amorphous InGaZnO4 (cooled at 3 K/ps), O atom (neighbours Ga at 1.87 Å (which has 4 O), Ga at 1.88 Å (5 O), Zn at 1.99 Å (4 O); 2.63 Å from the defect) at interstitial H (charge 0; as H on metal; nearest metals Zn at 1.8 Å, Zn at 1.9 Å, Ga at 2.5 Å, Zn at 2.8 Å and Ga at 3.2 Å)
functional: DFT-r2SCAN
remark: a learned potential made the glass; the structure isn't a minimum in HSE06; this form is never the stable one in HSE06
net s spin on the atom (in its PAW sphere): 0.003 electrons
net p spin on the atom (in its PAW sphere): 0.058 electrons

β-Si3N4(0001) with 6.0 NH2 and 6.0 NH per nm², reaction N-H* + SiMe3Cl → N-SiMe3* + HCl (first ligand exchange), 1.50 nm² cell
functional: transition-state theory on r2SCAN+rVV10
remark: this method missed its lab check on barriers
log10 of the rate constant of crossing the barrier in s⁻¹ (from the adsorbed state, 300 °C): 2.5
log10 of the rate constant of crossing the barrier in s⁻¹ (from the adsorbed state, 400 °C): 3.7

one added water molecule (whole or as two hydroxyls) in amorphous In-Zn oxide (In:Zn = 1:1), mean over sites beside voids, Fermi level at the conduction band minimum, against water vapour
functional: DFT-r2SCAN
remark: a learned potential made the glass; not checked against measurements, and a related check on crystals missed; without dispersion
formation energy (charge 0, as two hydroxyls): -1.19 eV
formation energy (charge 0, as a whole molecule): -0.53 eV

the reaction Ta(N(CH3)2)3(NH)* → Ta(N(CH3)2)2(NH)* + N(CH3)2* on N-terminated ε-TaN(10-11)
functional: optB88-vdW//rev-vdW-DF2
remark: this method puts whole depositions too far uphill
reaction energy (each species adsorbed separately): -0.91 eV

(110)Si/SiO₂ structure, Si atom (bonded to 1 H at 1.59 Å and 3 Si at 2.34 to 2.35 Å; bonded to the added H; 8.7 Å into the Si from the interface) at interstitial H (charge +1; 7.6 Å into the Si from the interface) in a stack
functional: DFT-HSE06
remark: one small model of the interface
intrinsic-atomic-orbital (IAO) charge of Si (ground state): 0.22 e

silicon (Si), native silicon interstitial next to substitutional gold (Siᵢ–Au(Si)), charge -1, atom: Au with 5 Si at 2.29 to 2.58 Å, part of the defect
functional: PBEsol ΔSCF on r2SCAN geometries
remark: such values missed their lab check, which had only other elements; the reference defect: the ground state's spin is unsure; one k-point can split like atoms by about 0.3 eV; the frozen core may make Au's shifts too large; less sure, as charge may have moved towards the hole
core-level Au 4f binding-energy shift (relative to Au on Si's site at charge -1): -0.09 eV

H_i in the interfacial region of Si₃N₄ on Si(001), 1.6 Å into the Si from interface 2, bonded to 2 Si at charge +1, bonded to 1 Si at charge -1
functional: TASK
remark: one site in one model; a metastable level in HSE06; the same calculation in HSE06 missed its lab check
transition level above valence band of Si (0/-1): 0.77 eV

amorphous multicomponent oxide with In, Ga and Zn cations in a mole ratio of 1:4:1, O atom (of a hydroxyl; neighbours Ga at 1.86 Å (which has 4 O), Ga at 1.96 Å (5 O); H at 0.989 Å; 0.99 Å from the defect) at interstitial H (charge -1; as a hydroxyl; nearest metals Ga at 2.4 Å, Ga at 2.4 Å, Ga at 2.4 Å, Ga at 2.5 Å and Ga at 2.8 Å)
functional: r2SCAN ΔSCF
remark: a learned potential made the glass; it may ionize in a larger cell; metals trap two of the electrons, and in HSE06 such forms are almost never as stable as charge +1; without the cell's charged background, about 0.2 eV higher per unit of positive charge
core-level O 1s binding-energy shift (relative to its element's mean in the defect-free film): 1.34 eV